At the HSE06 level, Os(Hf) in monoclinic HfO2 (charge +1, spin 3/2, about C1 symmetry, nucleus: O with 1 Os at 1.95 Å and 2 Hf at 2.19 to 2.22 Å, 1.95 Å from the atom with the most spin) shows a ¹⁷O isotropic hyperfine coupling constant of -3.60 MHz, a uniaxial hyperfine constant b of the oxygen-17 nucleus (A∥ = a + 2b) of -5.07 MHz, an oxygen-17 quadrupole coupling constant (QCC) of -5.04 MHz, an asymmetry parameter η of 0.19, a site spin magnetisation (Voronoi-cell integration) of 0.172 electrons and a site-projected net spin of s character (PAW sphere) of 0.002 electrons.
At the r2SCAN on HSE06 geometries level, Co(Zr) in m-O2Zr (charge +2, spin 5/2, about C1 symmetry, nucleus: O with 1 Co at 2.18 Å and 2 Zr at 2.25 to 2.30 Å, 2.18 Å from the atom with the most spin) (remark: a lower, rearranged state exists; the ground state is unsure; in a test radical the isotropic part was over 25% off the all-electron value) shows a ¹⁷O isotropic hyperfine coupling constant of -31.2 MHz and a uniaxial hyperfine constant b of the oxygen-17 nucleus (A∥ = a + 2b) of -22.3 MHz.